Computed values

Compound  System  Theory  Remark  Reaction energy at infinite separation of the adsorbed species [eV]
CoH(PF₃)₂* → Co(PF₃)₂* + H* on the Si-terminated CoSi₂(111) surface  -  RPBE//rev-vdW-DF2  this method puts whole depositions too far uphill  -0.37
reaction Ir(cod)(Cp)* + O* → Ir(Cp)* + cyclo[CH(O)CH2CH2CHCHCH2CH2CH]* on Ir(111)  cod: 1,5-cyclooctadiene  r2SCAN+rVV10//rev-vdW-DF2  this method puts whole depositions too far uphill  -2.18
reaction PhEt* → cyclo[C(CHCH3)CHCHCHCHCH]* + H* on Ru(10-11)  PhEt: ethylbenzene  RPBE//rev-vdW-DF2  not checked against measurements  -0.51
formation of adsorbed Cp and H from adsorbed cyclopentadiene on the TaSi₂(101̄2) slab terminated by silicon  -  rev-vdW-DF2  not checked against measurements  0.12